Computed values

Formula	Case	Method	Remark	Core-level Hf 4f7/2 binding-energy shift (relative to Hf bonded to 3 N and 5 C in gaseous HfCp(NMe2)3) [eV]	Initial-state part of the Hf 4f7/2 shift (relative to Hf bonded to 3 N and 5 C in gaseous HfCp(NMe2)3) [eV]	Final-state (screening) part of the Hf 4f7/2 shift (relative to Hf bonded to 3 N and 5 C in gaseous HfCp(NMe2)3) [eV]
hydroxylated monoclinic HfO₂(001) surface (7.6 bridging OH/nm²)	Hf atom (in C7H11HfN; bonded to N and 5 C, and to 3 O of the surface) of the adsorbed product of the step O-H* + O-Hf(C5H5)(NMe2)2* → (O)2Hf(C5H5)(NMe2)* + HNMe2 (earlier: HfCp(NMe2)3 binds at O-H and loses NMe2 as HNMe2), adsorption density 0.95 nm⁻²	r2SCAN ΔSCF on r2SCAN+rVV10 geometries	not checked against measurements; the product may have lower forms; less sure for a transition metal in a compound	0.93	1.69	-0.76